First-principles data

Task: estimate the DFT (r2SCAN) result for hexagonal La$_{3}$ZrP$_{5}$ (space group #193).
Answer: interband ε$_{2}$ at 0.5 eV 33, interband ε$_{2}$ at 0.75 eV 11, interband ε$_{2}$ at 1 eV 4.6, interband ε$_{2}$ at 1.25 eV 6.0, interband ε$_{2}$ at 1.5 eV 8.5 and interband ε$_{2}$ at 2 eV 14

Q: What does DFT (r2SCAN) give for tetragonal Y$_{2}$Cu$_{3}$ZnGa$_{4}$ (space group #115)?
A: The interband ε$_{2}$ at 3 eV is 10 and the interband ε$_{2}$ at 5 eV is 8.6.

Q: What does DFT (r2SCAN) give for orthorhombic Pd$_{3}$Au$_{5}$ (space group #65)?
A: The interband ε$_{2}$ at 3 eV is 12 and the interband ε$_{2}$ at 5 eV is 5.0.

Q: What does DFT (r2SCAN) give for orthorhombic YbPtGe$_{2}$ (space group #71)?
A: The interband ε$_{2}$ at 0.5 eV is 61, the interband ε$_{2}$ at 0.75 eV is 52, the interband ε$_{2}$ at 1 eV is 26, the interband ε$_{2}$ at 1.25 eV is 21, the interband ε$_{2}$ at 1.5 eV is 20 and the interband ε$_{2}$ at 2 eV is 16.